DFT results

compound & case & theory & remark & result \\
\hline
interstitial H in a stack of monoclinic HfO2(010) between W(110) electrodes with 5.6 more O per nm² & 1.3 Å from the outermost atomic plane of the electrode at interface 1, 9.4×10¹³ cm⁻² & DFT (r2SCAN) & one site in one model; not checked against measurements & defect formation energy for electrons exchanged with the electrode Fermi level, with respect to H₂ molecules -0.55 eV \\
gas-phase ion-pair formation e⁻ + Ta(NEtMe) → Ta⁻ + NEtMe⁺ (rearranged) + e⁻ & - & B2GP-PLYP-D3(BJ)//ωB97X-D3(BJ) & not checked against measurements; spin-contaminated; an atom's spin-orbit lowering may be too small & minimum energy thermochemically required for the reaction at 0 K 8.96 eV \\